Calculated properties

Formula & Symmetry & Functional & Shear modulus G [GPa] & Tensile modulus [GPa] \\
\hline
NaMg2InTe4 & Pmn2_1 & r²SCAN+rVV10 & 9 & 24 \\
Sr4Sb2Te & I-42d & r²SCAN+rVV10 & 23 & 57 \\
SmAcO2I2 & Pmma & r2SCAN & 17 & 40 \\
LiSr7GdMg7O16 & Pm & r2SCAN & 66 & 166 \\
ordered GeSe0.75S0.25 & R3m & r²SCAN+rVV10 & 26 & 64 \\
AlRhTe4 & P2/m & r²SCAN+D4 & 25 & 66 \\
LaSiTe3 & P2_1/c & r²SCAN+rVV10 & 19 & 49 \\
TiTa4N5 & R-3m & r2SCAN & 245 & 596 \\
Ta3MoNi2N & Fd-3m & r2SCAN & 134 & 345 \\
Ni8Pd & I4/mmm & r2SCAN & 99 & 257 \\
Tl2Cd7Te10 & C2 & r²SCAN+rVV10 & 13 & 34 \\
Pt2ZrAl & P6_3/mmc & PBEsol & 71 & 190 \\